First-principles data

HSE06 predicts that oxygen vacancy near the GeO<sub>2</sub>/Ge(110) interface (at a depth of 4.4 Å in amorphous GeO<sub>2</sub> from interface 1, 2-fold coordinated by Ge) (remark: one site in one model; shallow levels aren't counted) has a stable charge state throughout the Ge band gap of 0.00 e.